PbCa2I6 (P-31m), neutral Ca monovacancy, cell size N_atoms = 27; r2SCAN+D3(BJ); avg. 1NN radial relaxation around the defect (+ outward, − inward): 0.078 Å; maximum host-atom displacement Δr_max: 0.181 Å
TlSbSe2 (P1), neutral Sb-on-Tl antisite defect (site 1 of 2), cell size N_atoms = 32; DFT-PBEsol; avg. 1NN radial relaxation around the defect (+ outward, − inward): -0.089 Å; maximum host-atom displacement Δr_max: 0.218 Å
Ba9SrCa2 (P4/mmm), neutral Ca-on-Ba antisite (site 1 of 4), 24-atom cell; DFT-r2SCAN; avg. 1NN radial relaxation around the defect (+ outward, − inward): -0.075 Å; maximum host-atom displacement Δr_max: 0.075 Å
Zn2HgMg3Te6 (P3m1), neutral Mg-on-Te antisite defect (site 4 of 6), cell size N_atoms = 36; DFT-r2SCAN; avg. 1NN radial relaxation around the defect (+ outward, − inward): 0.246 Å; maximum host-atom displacement Δr_max: 1.567 Å
SnCu2Zr (P63/mmc), neutral Cu-on-Sn antisite defect, cell size N_atoms = 32; DFT-r2SCAN; avg. 1NN radial relaxation around the defect (+ outward, − inward): -0.146 Å; maximum host-atom displacement Δr_max: 0.151 Å
Ti8CN3 (P-4m2), neutral Ti monovacancy (site 3 of 4), cell size N_atoms = 24; DFT-r2SCAN; avg. 1NN radial relaxation around the defect (+ outward, − inward): 0.044 Å; maximum host-atom displacement Δr_max: 0.175 Å
IrMnHf2 (Fm-3m), neutral Mn monovacancy, cell size N_atoms = 32; DFT-r2SCAN; avg. 1NN radial relaxation around the defect (+ outward, − inward): -0.025 Å; maximum host-atom displacement Δr_max: 0.025 Å
Bi2CaO6 (P42/mnm), neutral Bi monovacancy, cell size N_atoms = 36; DFT-r2SCAN; avg. 1NN radial relaxation around the defect (+ outward, − inward): 0.071 Å; maximum host-atom displacement Δr_max: 0.837 Å